the reaction C2H4* + O* → CH2CH* + OH* on Mo(110); rev-vdW-DF2 (remark: this method missed its lab check); energy barrier measured from the isolated adsorbed reactants 1.43 eV
the reaction CH3C(CH2)O* + O* → CH2C(CH2)O* + OH* on Ru(10-15); optB88-vdW//rev-vdW-DF2 (remark: the same calculation in rev-vdW-DF2 missed its lab check; the barrier may be too low, as DFT didn't follow the whole path); energy barrier measured from the isolated adsorbed reactants 1.42 eV